{"formula": "Nb4N3", "sg": "I4/mmm", "case": "dissolved Os, rich limits set by the pure elements or spontaneous vacancies, ignoring other compounds", "xc": "RPBE on r2SCAN geometries", "remark": "the same calculation in r2SCAN missed its lab check", "equilibrium E_a for Nb-vacancy-assisted diffusion from the ground-state site, Nb-rich [eV]": 4.27, "Q (V_Nb mechanism, equilibrium, N-rich, from the most stable site) [eV]": 2.90}